Simulation summary

compound & space group & system & theory & remark & result \\
\hline
reaction Ru(Me-amd)2(CO)2* → Ru(Me-amd)(CO)2* + Me-amd* on Ru(0001) precovered with 5.0 CH3 per nm² & - & 1.59 nm² cell, Me-amd: N,N'-dimethylacetamidinate & RPBE//rev-vdW-DF2 & any barrier to entering the layer is left out; DFT didn't follow the whole path & TS energy vs. gas-phase reactant 2.18 eV \\
an interstitial O2 molecule in amorphous Ga-Zn oxide (Ga:Zn = 5:1) & - & mean over sites beside voids & DFT-HSE06 & a learned potential made the glass; not checked against measurements, and a related check on crystals missed & effective correlation energy U_eff 0.23 eV \\
monoclinic ZrO2 & P21/c & Cl on O's site next to Hf on Zr's site, charge +1, on the O site with 3 Zr at 2.05 to 2.16 Å, atom: Cl with 1 Hf at 2.42 Å, 4 Zr at 2.43 to 3.30 Å and 9 O at 2.65 to 3.07 Å, part of the defect & HSE06 ΔSCF on r2SCAN geometries & such values missed their lab check, which had only other elements & Cl 2p binding energy minus that of chlorine substituting for oxygen in charge state +1 0.03 eV \\
zinc-blende GaP & F-43m & O on P's site next to Si on Ga's site, charge -1, spin 1/2, about C1 symmetry, nucleus: Ga with 4 P at 2.37 to 2.39 Å, 4.25 Å from the atom with the most spin & DFT-HSE06 & this charge is never the stable one & integrated spin magnetization in the atom's Voronoi volume 0.031 electrons; site-projected net spin of s character (PAW sphere) 0.012 electrons; atomic p spin population ρ$_{p}$ (PAW sphere) 0.010 electrons; d-projected spin magnetization within the atom's PAW sphere 0.003 electrons \\
alpha-Al$_{2}$O$_{3}$ & - & S on the O site, lowest-energy configuration for each charge state & DD-r2SCAN & not checked against measurements & lowest principal elastic dipole moment at charge 0 (positive sign: defect expands the lattice) 16.2 eV; second-largest principal component of the elastic dipole tensor for charge state 0 (positive if the defect expands the lattice) 22.8 eV; largest principal value of the elastic dipole tensor in charge state 0 (positive for lattice expansion) 31.9 eV \\
gaseous As(OH)(OiPr)2⁺ & - & doublet, cation of: hydroxydiisopropoxyarsine & ωB97X-D3(BJ) & - & ZPE 5.763 eV \\
amorphous In-Ga-O with In:Ga = 1:2 & - & O atom (bonded to 1 In and 2 Ga; to 2 In and 2 Ga without the defect; 3.15 Å from the defect) at interstitial H (charge +1; as a hydroxyl; nearest metals Ga at 2.3 Å, Ga at 2.4 Å, In at 2.8 Å, Ga at 3.0 Å and Ga at 3.0 Å) & DFT-r2SCAN & not checked against measurements; a learned potential made the glass; without the cell's charged background, about 0.2 eV higher per unit of positive charge; with the core hole its sign may differ & ΔE$_{B}$(O 1s, initial state) with respect to the pristine-film O average 0.27 eV; initial-state O 1s core-level shift (CLS) from the same atom's binding energy in the pristine structure 0.28 eV \\
the reaction Al(acac)(CH3)* → Al(acac)* + CH3* on Pt(111) & - & acac: acetylacetonate & non-spin-polarized r2SCAN+rVV10//rev-vdW-DF2 in VASP & the same calculation in rev-vdW-DF2 missed its lab check; these minima needn't be the lowest & E$_{a}$,fwd (from the adjacent pre-TS minimum) 0.141 eV; reverse activation energy relative to the adjacent product-side local minimum 0.371 eV \\